Calculated properties

## Al₅CuCo₂ in Pm, monoclinic
r²SCAN results
density of states within about 0.2 eV of the Fermi energy: 0.321 states/eV per atom

## GaSe in Fm3̄m, cubic
r²SCAN+D3(BJ) results
density of states within about 0.2 eV of the Fermi energy: 0.397 states/eV per atom
average v_F: 10.04 10⁵ m/s
ΔE relative to R3̄m: 267.1 meV atom⁻¹

## MgCr₄ in I4/m, tetragonal
r²SCAN results
density of states within about 0.2 eV of the Fermi energy: 0.789 states/eV per atom

## Au2AgIn2Sn in P-4m2, -1.5% biaxial strain in the (001) plane
WC results
density of states within about 0.2 eV of the Fermi energy: 0.329 states/eV per atom

## Be₄NaSb₃ in R3̄m, rhombohedral
MS1 results
density of states within about 0.2 eV of the Fermi energy: 0.094 states/eV per atom

## TaSi₂C₃ in P3m1, trigonal, uniaxially strained by +2% along [0001]
SCAN results
density of states within about 0.2 eV of the Fermi energy: 0.372 states/eV per atom

## BiZrLi in P4/nmm, tetragonal
r²SCAN results
density of states within about 0.2 eV of the Fermi energy: 0.743 states/eV per atom
VRH shear modulus G: 12.04 GPa
Young's modulus (Voigt–Reuss–Hill average): 32.47 GPa
C11: 67.00 GPa
C12: 16.90 GPa
C13: 21.06 GPa

## Ta2Mo3 in I4/mmm, on the lattice of W2Mo3
r²SCAN results
density of states within about 0.2 eV of the Fermi energy: 0.498 states/eV per atom
polarization-averaged intraband plasma energy: 7.478 eV
ħω_p,ab: 7.729 eV
ω_p ∥ c: 6.948 eV
direction-averaged ρλ: 7.516 10⁻¹⁶ Ω m²
(ρλ)_ab: 6.982 10⁻¹⁶ Ω m²

## Bi₃Ba₂ in Immm, orthorhombic, -1% equibiaxial strain in (001)
HSE06 results
density of states within about 0.2 eV of the Fermi energy: 0.341 states/eV per atom
strain energy: 2.098 meV atom⁻¹
mean in-plane normal stress in the tension-positive convention: -0.903 GPa

## ThCr2Si2-type Co₂ScSi₂
PBEsol results
density of states within about 0.2 eV of the Fermi energy: 0.503 states/eV per atom
polarization-averaged intraband plasma energy: 3.982 eV
ħω_p,ab: 3.409 eV
ω_p ∥ c: 4.933 eV
direction-averaged ρλ: 13.77 10⁻¹⁶ Ω m²
(ρλ)_ab: 16.76 10⁻¹⁶ Ω m²

## Na2InPb in F-43m, on the lattice of Na2CdPb
LDA results
density of states within about 0.2 eV of the Fermi energy: 0.545 states/eV per atom
average v_F: 7.149 10⁵ m/s

## LaIrCu in Imma
HSEsol results
density of states within about 0.2 eV of the Fermi energy: 0.285 states/eV per atom

## InAgAuPd in P4₂/mmc, tetragonal
WC results
density of states within about 0.2 eV of the Fermi energy: 0.361 states/eV per atom

## Ag₂RhBa in R3̄m, rhombohedral
BEEF-vdW results
density of states within about 0.2 eV of the Fermi energy: 0.525 states/eV per atom
average v_F: 4.803 10⁵ m/s

## W₂NiCoAs₄ in P3̄m1, trigonal
PBEsol results
density of states within about 0.2 eV of the Fermi energy: 0.366 states/eV per atom
VRH shear modulus G: 102.8 GPa
Young's modulus (Voigt–Reuss–Hill average): 261.8 GPa
C11: 285.7 GPa
C12: 129.1 GPa
C13: 144.4 GPa

## AlZr₂C in R3m, rhombohedral
PBEsol results
density of states within about 0.2 eV of the Fermi energy: 0.375 states/eV per atom
average v_F: 4.427 10⁵ m/s